{"compound": "Ti6Si2BC", "space_group": "C2/m, no. 12", "system": "+1% biaxial strain in the (001) plane", "method": "MACE-MPA-0 (machine-learned potential)", "volume [Å³ per atom]": 13.9}
{"compound": "Cd5HgSe4Te2", "space_group": "P3m1, no. 156", "method": "r2SCAN", "remark": "doubtful: the gap is so narrow that the bands may be crossed or inverted", "calculated band gap [eV]": 0.13}
{"compound": "CsCl3", "space_group": "R-3m", "method": "GW (G0W0 from PBE)", "calculated smallest direct gap [eV]": 6.203}
{"compound": "IrSi", "space_group": "P21/c, no. 14", "system": "+2.4% biaxial strain in the (001) plane, other dimensions held", "method": "r2SCAN", "calculated band gap [eV]": 0.00}